We ran HISS+SOC on Pt3Ni3Ge2Si [P-62m] and found that its density of states within about 0.2 eV of the Fermi level is 0.196 states/eV per atom.
We ran SCAN+rVV10 on InB3As4 [R3m] (under an applied pressure of 10 GPa) and found that its volume is 15.1 Å³ per atom.
When In2PbCl6 [R3] is calculated with PET-MAD-S 1.6 (machine-learned potential), the bulk modulus is 12 GPa.
We ran HSE06 on K3Cu3P2 [R-3m] and found that its calculated smallest direct gap is 2.086 eV.